Simulation summary

Compound & Symmetry & Case & Functional & Remark & Heat of formation [eV atom⁻¹] \\
\hline
TaSnS4 & No. 12 & isolated sheet, 1 layer & DFT-LDA & doubtful: it includes the strain energy of another functional's geometry & -0.72 \\